crystal; case; functional; remark; result
a-Al2O3 with OH coverage of 7.2 nm⁻²; "surface Al atom (bonded to 5 O, and to O of the adsorbate; 1.8 Å below the adsorbate-free surface's top heavy atom) beside intact adsorbed 2,2,6,6-tetramethyl-3,5-heptanedione (enol), adsorbed at a surface density of 0.45 × 10¹⁴ per cm²"; r2SCAN ΔSCF on r2SCAN+rVV10 geometries; "its lab check passed, but had no case like this; one small patch, and a learned potential made the glass; the surface is metastable, as it has a lower form"; "core-level Al 2p3/2 binding-energy shift (relative to the substrate's own line) 0.84 eV; initial-state part of the Al 2p3/2 shift (relative to the substrate's own line) 0.73 eV; final-state (screening) part of the Al 2p3/2 shift (relative to the substrate's own line) 0.11 eV"
AlN(0001) with OH (θ = 3/4) and H2O (θ = 1/4) coadsorbed on separate top-layer Al atoms; "surface Al atom (bonded to 3 N, and to O of the adsorbate; 1.8 Å below the adsorbate-free surface's top heavy atom) beside reacted acetic acid (split into C2H3O2 (on Al) and H (on O)), adsorbed at a surface density of 1.00 × 10¹⁴ per cm²"; r2SCAN ΔSCF on r2SCAN+rVV10 geometries; "its lab check passed, but had no case like this; the slab has an unscreened polarization field; the surface is metastable, as it has a lower form; the slab's own field lowers the top's lines by roughly 0.55 eV against the substrate's; other products may be lower"; "core-level Al 2p3/2 binding-energy shift (relative to the substrate's own line) 0.17 eV; initial-state part of the Al 2p3/2 shift (relative to the substrate's own line) -0.03 eV"